DFT results

At the PET-OMat-S (machine-learned potential) level, orthorhombic CoFeMn2 (space group Immm, no. 71) (+1.6% biaxial strain in the (001) plane) shows an energy relative to the unstrained structure of 4.823 meV/atom and an avg. in-plane stress (+ = tension) of 4.035 GPa.
At the PBEsol level, LaY3Pt4Bi4 (space group Cm) (-1.2% biaxial strain in the (001) plane) shows an energy relative to the unstrained structure of 3.793 meV/atom and an avg. in-plane stress (+ = tension) of -2.046 GPa.
At the PET-MAD-S 1.6 (machine-learned potential) level, high quartz (SiO2) (-1.5% uniaxial strain along [0001]) shows an energy relative to the unstrained structure of 0.890 meV/atom and a uniaxial normal stress (compression negative) of -1.395 GPa.
According to PET-OMat-S (machine-learned potential), orthorhombic GaAl3N2As2 (space group Fmm2, no. 42) (+1.5% shear strain between [001] and [010]) has an energy relative to the unstrained structure of 0.782 meV/atom and a shear component of the stress tensor of 0.964 GPa.
According to GFN1-xTB (tight binding), cubic Ga4PN3 (space group P-43m, no. 215) (-1% biaxial strain in the (111) plane) has an energy relative to the unstrained structure of 1.707 meV/atom and an avg. in-plane stress (+ = tension) of -1.835 GPa.
At the PET-OMat-S (machine-learned potential) level, orthorhombic MnFeNaO4 (space group Imma, no. 74) (+1.5% uniaxial strain along [001]) shows an energy relative to the unstrained structure of 0.660 meV/atom and a uniaxial normal stress (compression negative) of 1.256 GPa.
At the PBEsol level, monoclinic Sn4Pb2S3Se3 (space group P2/m, no. 10) (+1.6% biaxial strain in the (001) plane) shows an energy relative to the unstrained structure of 3.148 meV/atom and an avg. in-plane stress (+ = tension) of 1.240 GPa.
According to PET-OMat-S+D3(BJ) (machine-learned potential), monoclinic ordered Ge0.75Si0.25O2 (space group P2, no. 3) (+4.5% shear strain between [001] and [010]) has an energy relative to the unstrained structure of 7.771 meV/atom and a shear component of the stress tensor of 6.153 GPa.